DFT results

Calculations on InPO3 (R3m, no. 160) with rev-vdW-DF2 yield an elastic constant C33 of 194.4 GPa, an elastic constant C44 of 12.28 GPa and a Poisson's ratio (Hill average) of 0.349.
Calculations on beta-MgCl2 (P-3m1) with PBE+rVV10L yield an elastic constant C33 of 13.46 GPa, an elastic constant C44 of 3.33 GPa and a Poisson's ratio (Hill average) of 0.246.
Calculations on HfO2 (P-3m1, no. 164) with rev-vdW-DF2 yield an elastic constant C33 of 45.49 GPa and an elastic constant C44 of 11.75 GPa.
With GFN1-xTB (tight binding), we obtain for SnSi3C2Ge2 (P3m1, no. 156) an elastic constant C33 of 202.0 GPa, an elastic constant C44 of 33.70 GPa, a Poisson's ratio (Hill average) of 0.327, a Vickers hardness (empirical estimate) of 5.840 GPa, a longitudinal speed of sound in a polycrystal of 5.842 km/s and a transverse speed of sound in a polycrystal of 2.963 km/s.